Computed values

1. Ir(111)-(2×2) with 0.25 ML of O in fcc sites, surface Ir atom (bonded to O and 9 Ir, and to C of the adsorbate; 1.2 Å below the adsorbate-free surface's top heavy atom; one of 2 alike) beside reacted Mo(CO)6 (split into C5MoO5 (on Ir and O) and CO (on Ir)), coverage 0.98 per nm²: r²SCAN ΔSCF on r²SCAN+rVV10 geometries (remark: its lab check passed, but had no case like this; other products may be lower) binding energy of the Ir 4f7/2 photoemission line (zero at the Fermi level, calibrated using one measured line) 60.74 eV, EB(Ir 4f7/2) − EB(substrate Ir 4f7/2) -0.07 eV, Ir 4f7/2 initial-state shift vs. the substrate line -0.16 eV, relaxation contribution to the Ir 4f7/2 chemical shift with respect to the substrate peak 0.09 eV